At the r2SCAN meta-GGA level, Al3PAs2 in Imm2 (at 2 GPa) shows a V/N of 21.5 Å³ per atom.